Computed values

Fe2TiSi [Fm-3m, No. 225], temperature: 300, doping: 20 by r2SCAN -> Fermi surface complexity factor at room temperature for a hole concentration of 10²⁰ cm⁻³ 2.5, maximum p-type power factor at room temperature (τ = 10 fs) 8.7 μW/(cm K²), (S²σ)_max for hole doping along the highest-PF axis (CRTA, τ = 10 fs, T = 300 K) 8.7 μW/(cm K²), p-type PF_best/PF_worst at room temperature and the optimal doping for the best axis 1.0